First-principles data

| compound | symmetry | system | functional | remark | EA [eV] | experiment |
|---|---|---|---|---|---|---|
| Cu₂InAlS₂Se₂ | C2 | (1 0 0) surface plane, 13.8 Å film | DFT-r2SCAN | - | 3.79 | - |
| Bi₃InTe₆ (bismuth indium telluride) | Cmc2₁ | (1 1 0) surface plane, 9.6 Å film | SCAN+rVV10 | - | 4.56 | - |
| HfS₂ (hafnium sulfide) | R3̄m | nanosheet, 2 layers | r2SCAN+rVV10 | - | 5.19 | - |
| Li₅CuO₄ (lithium copper oxide) | P1̄ | (1 0 0) surface plane, 9.9 Å film | PBEsol+U+D3(BJ) | - | 3.23 | - |
| BaSbAsO6 | P312 | (11-20) surface, 10.3 Å film | DFT-PBEsol | - | 4.47 | - |
| BiGaO3 | Pnma | (001) surface, 10.8 Å film | DFT-HSE06 | doubtful: the cells may differ in a second way, such as a distortion that only some of them made, so their differences needn't come from the stated change | 1.80 | - |
| ReO3-type CaZrF₆ | - | (0 0 1) surface plane, 4.3 Å film | DFT-r2SCAN | - | 2.48 | - |
| B₂PSb | R3m | (112̄0) surface plane, 3.5 Å film | rev-vdW-DF2 | - | 4.31 | - |
| BiSF | P6₃mc | (112̄0) surface plane, 4.0 Å film | DFT-HSE06 | - | 2.99 | - |
| Pb₃SSe₂ | C2/c | (0 1 0) surface plane, 12.8 Å film | DFT-PBEsol | - | 3.76 | - |
| LaH₂Cl | R3̄m | nanosheet, 2 layers | rVV10 | - | 4.11 | - |
| PbMn2I6 | C2/m | sheet, 2 layers | r2SCAN+D3(BJ) | - | 3.72 | - |
| Ca₂MgAsSb | Cmc2₁ | (1 0 0) surface plane, 4.4 Å film | r2SCAN+D3(BJ) | - | 2.84 | - |
| CsCuS (cesium copper sulfide) | Cmcm | (1 0 0) surface plane, 10.5 Å film | DFT-HSE06 | - | 0.97 | - |
| GaSe | - | sheet | BLYP | - | 3.65 | - |
| Mg₂CdZnS₄ (magnesium cadmium zinc sulfide) | Cm | (0 1 0) surface plane, 9.9 Å film | DFT (LDA) | - | 4.06 | - |
| m-HfO₂ | - | (1 0 0) surface plane, 15.1 Å film | r2SCAN+SOC | - | 3.26 | HfO2 (phase not stated): electron affinity = 2.5 eV |
| TiS₃ (titanium sulfide) | Cmcm | nanosheet, 1 layer | r2SCAN+D3(BJ) | - | 5.05 | - |
| Rb₄HfTe₄ (rubidium hafnium telluride) | I4̄2m | (1 1 0) surface plane, 15.7 Å film | DFT-PBEsol | - | 1.96 | - |
| In₂AlP₃ (indium aluminum phosphide) | Cm | (0 1 0) surface plane, 6.1 Å film | HSE12 | - | 4.59 | - |
| BaCuBi | I41md | (110) surface, 8.3 Å film | DFT (LDA) | - | 2.96 | - |
| Cd₃Zn₂S₂Te₃ | Imm2 | (1 0 0) surface plane, 8.6 Å film | DFT (LDA) | - | 4.22 | - |
| ramsdellite TiO₂ | Pnma | (1 0 0) surface plane, 9.4 Å film | DFT-PBEsol | - | 5.16 | TiO2 (phase not stated): electron affinity = 4.1 eV (from conduction band minimum versus vacuum) |
| ScBi₂S₄Cl | C2/m | (0 1 0) surface plane, 7.8 Å film | DFT-PBEsol | - | 4.45 | - |